First-principles data

| compound | symmetry | theory | result |
|---|---|---|---|
| CuInSiS4 | I-4 | r²SCAN | 1D u_rms(Cu) at 0 K 0.054 Å; 1D u_rms(In) at 0 K 0.041 Å; 1D u_rms(Si) at 0 K 0.049 Å; 1D u_rms(S) at 0 K 0.053 Å |
| InIrO4 | P21/c | r²SCAN | 1D u_rms(In) at 0 K 0.033 Å; 1D u_rms(Ir) at 0 K 0.024 Å; 1D u_rms(O) at 0 K 0.053 Å |
| SnN2 | Pa-3 | r²SCAN | 1D u_rms(Sn) at 0 K 0.029 Å; 1D u_rms(N) at 0 K 0.048 Å |
| chalcopyrite CdSnSb2 | - | r2SCAN+rVV10 | 1D u_rms(Cd) at 0 K 0.048 Å; 1D u_rms(Sn) at 0 K 0.042 Å; 1D u_rms(Sb) at 0 K 0.042 Å |
| NdZnPO | R-3m | r²SCAN | 1D u_rms(Nd) at 0 K 0.032 Å; 1D u_rms(Zn) at 0 K 0.046 Å; 1D u_rms(P) at 0 K 0.048 Å; 1D u_rms(O) at 0 K 0.056 Å |
| NiAs-type CuSn | - | r²SCAN | 1D u_rms(Cu) at 0 K 0.046 Å; 1D u_rms(Sn) at 0 K 0.040 Å |
| ZrSn2 | Fddd | r²SCAN | 1D u_rms(Zr) at 0 K 0.037 Å; 1D u_rms(Sn) at 0 K 0.037 Å |
| ZrO2 | Pnma | r²SCAN | 1D u_rms(Zr) at 0 K 0.032 Å; 1D u_rms(O) at 0 K 0.052 Å |
| KCdCl3 | Pnma | r2SCAN+rVV10 | 1D u_rms(K) at 0 K 0.067 Å; 1D u_rms(Cd) at 0 K 0.046 Å; 1D u_rms(Cl) at 0 K 0.061 Å |
| Ni5O6 | C2/m | r2SCAN+U | 1D u_rms(Ni) at 0 K 0.037 Å; 1D u_rms(O) at 0 K 0.052 Å |
| Sr3Te2S | P-3m1 | r2SCAN+rVV10 | 1D u_rms(Sr) at 0 K 0.044 Å; 1D u_rms(Te) at 0 K 0.040 Å; 1D u_rms(S) at 0 K 0.056 Å |
| YSbF8 | P21/m | r²SCAN | 1D u_rms(Y) at 0 K 0.038 Å; 1D u_rms(Sb) at 0 K 0.035 Å; 1D u_rms(F) at 0 K 0.066 Å |
| RbNdTe4 | P4/nbm | r2SCAN+rVV10 | 1D u_rms(Rb) at 0 K 0.056 Å; 1D u_rms(Nd) at 0 K 0.038 Å; 1D u_rms(Te) at 0 K 0.042 Å |
| KNaTiO3 | C2/c | r²SCAN | 1D u_rms(K) at 0 K 0.063 Å; 1D u_rms(Na) at 0 K 0.060 Å; 1D u_rms(Ti) at 0 K 0.040 Å; 1D u_rms(O) at 0 K 0.062 Å |
| Ca2Pb | Pnma | r²SCAN | 1D u_rms(Ca) at 0 K 0.059 Å; 1D u_rms(Pb) at 0 K 0.038 Å |
| HfNb3O6 | R-3 | r²SCAN | 1D u_rms(Hf) at 0 K 0.027 Å; 1D u_rms(Nb) at 0 K 0.030 Å; 1D u_rms(O) at 0 K 0.053 Å |